DFT results

Q: What does rev-vdW-DF2 give for the reaction Rh(acac)(cod)* → Rh(cod)* + acac* on Rh(111) precovered with 15.9 Zn per nm² (1.57 nm² cell, acac: acetylacetonate, cod: 1,5-cyclooctadiene) (remark: this method missed its lab check on clean surfaces' barriers)?
A: The activation barrier from the adsorbed reactant is 0.29 eV and the energy of the transition state relative to the gas-phase reactant is -0.54 eV.

Task: estimate the RPBE on r2SCAN+rVV10 geometries result for a short-circuited W(110)/ZrO2(001)/W(110) capacitor with a polar Pca2_1 film (8 cation planes thick, bcc W strained to fit the film, abrupt single-domain model, polarization counted from cubic fluorite, with 1 O added for each outermost cation at its top interface, polarized toward the top interface) (remark: the same calculation in HSE06 missed its lab check).
Answer: electron barrier (interface that the polarization points away from) 1.33 eV, electron barrier (interface that the polarization points toward) 1.13 eV, hole barrier (interface that the polarization points away from) 2.61 eV and hole barrier (interface that the polarization points toward) 2.81 eV

Q: What does r2SCAN give for an O atom (bonded to 3 In and 1 Zn; 2.66 Å from the defect) at interstitial H (charge +1; as a hydroxyl; nearest metals Zn at 2.3 Å, In at 2.6 Å, In at 2.7 Å, In at 2.7 Å and In at 2.8 Å) in amorphous In-Zn oxide (In:Zn = 2:1) (remark: such values missed their lab check; a learned potential made the glass; the structure isn't a minimum in HSE06)?
A: The quadrupole coupling C_Q of ¹⁷O is 2.00 MHz and the field-gradient asymmetry η is 0.29.

Q: What does r2SCAN on HSE06 geometries give for the O vacancy next to substitutional Nb on the Zr site (VO–NbZr) in baddeleyite (zirconium dioxide) (charge -1, spin 1, on the O site with 4 Zr at a mean 2.21 Å, about C1 symmetry, nucleus: O with 3 Zr at 2.14 to 2.23 Å and 1 Nb at 2.25 Å, 2.25 Å from the atom with the most spin)?
A: The quadrupole coupling eQVzz/h of ¹⁷O is -1.15 MHz and the net spin on the atom (in its Voronoi cell) is 0.061 electrons.

Task: estimate the RPBE result for W substituting for Ru at the Σ3 (111)[1-10] symmetric tilt grain boundary in CsCl-type RuAl (1.62 solute atoms per nm²) (remark: not checked against measurements).
Answer: segregation energy from the same sort of site in bulk RuAl (negative if bound) (most stable site) -0.79 eV

Task: estimate the r2SCAN result for an O atom (bonded to 1 In, 1 Ga and 2 Zn at 1.85 to 2.26 Å) in amorphous In-Ga-Zn-O (In:Ga:Zn = 2:1:3) (defect-free, quenched sample 6) (remark: such values missed their lab check; a learned potential made the glass; the sign means little, as η is near 1).
Answer: quadrupole coupling C_Q of ¹⁷O 2.06 MHz and field-gradient asymmetry η 0.98

Q: What does r2SCAN+rVV10 give for HNMe2 adsorbed on β-Si3N4(0001) with 6.0 Si-H and 6.0 NH per nm² (coverage 0.67 per nm², intact)?
A: The deformation energy of the surface is 0.02 eV, the deformation energy of the adsorbate is 0.00 eV, the interaction energy of the deformed adsorbate and surface is -0.52 eV and the nonlocal dispersion term of the adsorption energy is -0.21 eV.

Q: What does RPBE//r2SCAN+rVV10 give for initially bare rutile TiO2(110), after replacing 1.7 O per nm² by S (1.15 nm² cell) (remark: sensitive to the slab's thickness)?
A: The shift of the vacuum level from the unmodified surface (against the potential deep in the slab) is 0.21 eV.